First-principles data

At the r2SCAN on r2SCAN+rVV10 geometries level, a Si atom (bonded to 2 N and 2 C) of intact adsorbed SiMe2(NMe2)2 on bare Ir(111) (coverage 0.98 per nm²) (remark: the hole is probably overscreened in this small cell) shows a Bader charge of Si (with the core hole, counting its charge) of 2.26 e and an adsorbate's gain of Bader electrons with the core hole (which overstates the charge transfer) of 0.51.
According to r2SCAN + T-matrix and Boltzmann transport, the point defect Co<sub>In</sub> in bixbyite In<sub>2</sub>O<sub>3</sub> in Ia-3, cubic (In site with S<sub>6</sub> symmetry, neutral charge state, defect concentration 1 × 10²⁰ cm⁻³) (remark: this method missed its lab check) has a mean phonon-defect scattering rate (0.5 THz) of 0.012 ns⁻¹, a mean phonon-defect scattering rate (1 THz) of 0.17 ns⁻¹, a mean phonon-defect scattering rate (1.5 THz) of 0.79 ns⁻¹, a mean phonon-defect scattering rate (2 THz) of 2.6 ns⁻¹, a mean phonon-defect scattering rate (3 THz) of 27 ns⁻¹ and a mean phonon-defect scattering rate (4 THz) of 35 ns⁻¹.
At the r2SCAN ΔSCF level, Sn on C's site next to interstitial H in C in Fd-3m (charge +1, atom: Sn with 7 C at 1.88 to 2.57 Å, part of the defect) (remark: such values missed their lab check, which had only other elements) shows a core-level Sn 3d binding-energy shift (relative to Sn on C's site at charge 0) of 1.81 eV, an initial-state part of the Sn 3d shift (relative to Sn on C's site at charge 0) of 1.78 eV and a final-state (screening) part of the Sn 3d shift (relative to Sn on C's site at charge 0) of 0.03 eV.
According to r²SCAN, the (0001) I2 intrinsic stacking fault in InN in P6<sub>3</sub>mc, hexagonal (remark: this method missed its lab check) has a fault energy of 84.0 mJ/m² and a fault energy before relaxation of 86.0 mJ/m².
At the r²SCAN level, the Σ11 (7 7 10)/(1 1 14)[1-10] asymmetric tilt grain boundary in bcc Ta (remark: not checked against measurements; a lower structure may exist; may depend on the cell's size) shows a work of separation to the crystal's plain, relaxed faces of 4.38 J/m².
At the RPBE//rev-vdW-DF2 level, α-PtI<sub>4</sub> (remark: not checked against measurements) shows a harmonic free energy of formation at 200 °C (from solid Pt and I2 gas at 1 bar) of 0.220 eV/atom, a harmonic free energy of formation at 300 °C (from solid Pt and I2 gas at 1 bar) of 0.283 eV/atom and a harmonic free energy of formation at 400 °C (from solid Pt and I2 gas at 1 bar) of 0.345 eV/atom.
At the r2SCAN+SOC + Boltzmann transport with a constant mean free path level, YPt<sub>2</sub>In in P6<sub>3</sub>/mmc, hexagonal (structure optimized with r2SCAN) (remark: the same calculation in r2SCAN missed its lab check; the mean Hall coefficient's sign depends on the scattering that is assumed) shows an ordinary weak-field Hall coefficient at 295 K (negative if electron-like) (field along a) of -2.30 ×10⁻¹⁰ m³/C, an ordinary weak-field Hall coefficient at 295 K (negative if electron-like) (field along c) of 0.281 ×10⁻¹⁰ m³/C and an ordinary weak-field Hall coefficient at 295 K (negative if electron-like) (averaged over directions) of -1.44 ×10⁻¹⁰ m³/C.
At the HSE06 at r2SCAN's lattice level, C on O's site next to a vacancy of O in α-Al2O3 in R-3c (charge 0, C1 symmetry, local vibrational mode: the highest of 2) (remark: its lab check passed, but had no case like this) shows a harmonic wavenumber of 1061 cm-1.
According to r²SCAN, Ta on Si's site in beta-Si3N4 in P63/m (charge +1) (remark: such values missed their lab check; the frozen core may make Si's shifts 10 to 20% too large) has an initial-state Si 2p binding-energy shift from the perfect crystal (mean over 2 atoms 3.0 Å from the defect's centre, the lower in value of 2 sorts there) of 0.50 eV, an initial-state Si 2p binding-energy shift from the perfect crystal (one atom 3.0 Å from the defect's centre, the higher in value of 2 sorts there) of 0.63 eV, an initial-state Si 2p binding-energy shift from the perfect crystal (mean over 2 atoms 3.1 Å from the defect's centre) of 0.59 eV, an initial-state Si 2p binding-energy shift from the perfect crystal (one atom 3.2 Å from the defect's centre, the lower in value of 2 sorts there) of 0.46 eV and an initial-state Si 2p binding-energy shift from the perfect crystal (mean over 2 atoms 3.2 Å from the defect's centre, the higher in value of 2 sorts there) of 0.60 eV.
According to r2SCAN-D4//ωB97X-D3(BJ), the gas-phase DEA reaction AlF(OH)<sub>2</sub> + e⁻ → Al(OH)<sub>2</sub>⁻ + F (remark: not checked against measurements) has a thermochemical threshold energy at 0 K of 5.36 eV.
According to HSE, H interstitial near the amorphous ZrO<sub>2</sub>/amorphous Al<sub>2</sub>O<sub>3</sub> interface (distance to interface 2 = 5.8 Å, in a-ZrO<sub>2</sub>, CN(O) = 1 at q = +1, CN(Zr) = 2 at q = -1) (remark: one site in one model; this method missed its lab check) has a transition level above valence band of amorphous ZrO2 (+1/-1) of 4.01 eV, a transition level below conduction band of amorphous ZrO2 (+1/-1) of 1.06 eV, a transition level above valence band of amorphous Al2O3 (+1/-1) of 3.64 eV and a transition level below conduction band of amorphous Al2O3 (+1/-1) of 1.80 eV.
According to optB88-vdW//r2SCAN+rVV10, bis(ethylcyclopentadienyl)ruthenium adsorbed on a full inhibitor layer of bis(dimethylamino)dimethylsilane (bound by SiMe2(NMe2)2 → SiC6H17N2* + ½ H2; 2.0 per nm²), less one molecule per cell, on bare Mo(110) (1.54 nm² cell) (remark: not checked against measurements) has a molecular adsorption energy (negative if bound) of -2.05 eV.